First-principles data

IrRbCsCl4Br2 (space group I-4m2), +1.2% biaxial strain in the (001) plane; DFT-PBEsol; spin polarization near the Fermi level -63.71 %; max. atomic spin moment ms 0.521 Bohr magnetons; ΔE vs. the undeformed cell 0.479 meV per atom; mean in-plane stress (negative in compression) 0.200 GPa
RuCl2F6 (space group R-3); DFT (LDA); spin polarization near the Fermi level 97.91 %; max. atomic spin moment ms 1.625 Bohr magnetons
Y3MoS6 (yttrium molybdenum sulfide) (space group R-3); SOGGA (remark: not the ground state); spin polarization near the Fermi level 31.64 %; max. atomic spin moment ms 1.570 Bohr magnetons
Sr3MnFeO7 (strontium manganese iron oxide) (space group Cmmm); DFT (r2SCAN) (remark: doubtful); spin polarization near the Fermi level 78.20 %
Ni2Cu3 (space group Immm); DFT-PBEsol (remark: doubtful); spin polarization near the Fermi level -12.23 %
Cr-Co compound Cr2Co3 (space group I4/mmm), at 20 GPa; MS-PBEl (remark: doubtful); spin polarization near the Fermi level -17.36 %
PuSi3 (plutonium silicide) (space group Pm-3m); hybrid DFT (HSE06) (remark: not the ground state); spin polarization near the Fermi level 13.79 %; max. atomic spin moment ms 4.660 Bohr magnetons
Rb2VBr5 (space group I4mm), -2.4% uniaxial strain along [001]; mBEEF; spin polarization near the Fermi level 100 %; max. atomic spin moment ms 2.066 Bohr magnetons
VHfS4 (vanadium hafnium sulfide) (space group I-4), spins ferromagnetic; WC; spin polarization near the Fermi level 76.93 %; max. atomic spin moment ms 0.827 Bohr magnetons
LaDyCu2Si2 (lanthanum dysprosium copper silicide) (space group P-3m1); HISS; spin polarization near the Fermi level -83.48 %; max. atomic spin moment ms 4.677 Bohr magnetons
Hf3FeIr2 (space group P4/mmm), -1.2% biaxial strain in the (001) plane; DFT (r2SCAN); spin polarization near the Fermi level 45.59 %; max. atomic spin moment ms 1.641 Bohr magnetons; ΔE vs. the undeformed cell 4.897 meV per atom; mean in-plane stress (negative in compression) -3.942 GPa
VSnTiS6 (vanadium tin titanium sulfide) (space group Cm); rev-vdW-DF2; spin polarization near the Fermi level 36.50 %; max. atomic spin moment ms 0.643 Bohr magnetons
Ba2RuPbS6 (barium ruthenium lead sulfide) (space group P4/mmm), at 3 GPa; DFT (r2SCAN) (remark: doubtful); spin polarization near the Fermi level -53.15 %
CsIrF6 (cesium iridium fluoride) (space group R-3m), +1.5% uniaxial strain along [0001]; WC; spin polarization near the Fermi level -100 %; max. atomic spin moment ms 0.867 Bohr magnetons
Hf2VS6 (hafnium vanadium sulfide) (space group R-3), at 3 GPa; DFT (LDA); spin polarization near the Fermi level 89.41 %; max. atomic spin moment ms 0.936 Bohr magnetons
CuCr2S4 (copper chromium sulfide) (space group P2/m); DFT-PBEsol (remark: doubtful: differences from other cells or methods may come from unequal k-meshes, smearings or other settings); spin polarization near the Fermi level 84.73 %
AgMn4C2As (space group P-6m2); vdW-DF-cx; spin polarization near the Fermi level -47.20 %; max. atomic spin moment ms 2.273 Bohr magnetons
Ce2CuRuSi2 (space group P-4m2); DFT-PBEsol; spin polarization near the Fermi level 37.79 %; max. atomic spin moment ms 0.396 Bohr magnetons
K3NiO2 (potassium nickel oxide) (space group P4_2/mnm), -3% biaxial strain in the (110) plane; DFT (r2SCAN); spin polarization near the Fermi level -100 %; max. atomic spin moment ms 0.788 Bohr magnetons
GdTe2 (gadolinium telluride) (space group P4/nmm), +1% uniaxial strain along [001]; DFT-PBEsol; spin polarization near the Fermi level -77.18 %; max. atomic spin moment ms 6.725 Bohr magnetons; ΔE vs. the undeformed cell 0.853 meV per atom; uniaxial stress (+ tensile, − compressive) 0.915 GPa
FeCo3Al2 (space group P4/mmm); DFT-PBEsol (remark: doubtful); spin polarization near the Fermi level 20.93 %
Ba2IrCuO6 (barium iridium copper oxide) (space group I4/m), +1% biaxial strain in the (100) plane; DFT (r2SCAN); spin polarization near the Fermi level 38.28 %
Fe3Sn2Ge (space group P6/mmm), spins up-up-down; mTASK; spin polarization near the Fermi level 4.52 %; max. atomic spin moment ms 2.697 Bohr magnetons
CoNiCl6 (cobalt nickel chloride) (space group P-31m); DFT (LDA); spin polarization near the Fermi level 32.61 %; max. atomic spin moment ms 0.707 Bohr magnetons